Computed values

Formula; Space group; System; Functional; Remark; Result
zinc-blende GaAs; F-43m; N on As's site next to a vacancy of As, charge +1, C1 symmetry, local vibrational mode: the highest of 3, mainly a stretch of Ga-N; DFT-r2SCAN; the cell may be too small; isotope shift of the harmonic wavenumber (¹⁵N in place of ¹⁴N at the defect's N) -16.1 cm-1
zinc-blende InP; F-43m; Cd on In's site next to Si on In's site, charge 0, Cs symmetry, local vibrational mode: the 2nd highest of 8 found about its light atoms; DFT-r2SCAN; further local modes may be missing; isotope shift of the harmonic wavenumber (³⁰Si in place of ²⁸Si at the defect's Si) -7.9 cm-1
wurtzite gallium(III) nitride; -; Sc_Ga-Si_Ga associate, charge +1, C1 symmetry, local vibrational mode: the 7th highest of 7, in a phonon gap; DFT-r2SCAN; its lab check passed, but had no case like this; isotope shift of the harmonic wavenumber (³⁰Si in place of ²⁸Si at the defect's Si) -5.5 cm-1
ferroelectric orthorhombic hafnia; -; Ta_Hf-Hᵢ associate, charge 0, C1 symmetry, local vibrational mode: the highest of 3, mainly a stretch of Ta-H; DFT-r2SCAN; -; "isotope shift of the harmonic wavenumber (D in place of the defect's H) -530.3 cm-1; harmonic H/D wavenumber ratio (D in place of the defect's H) 1.405"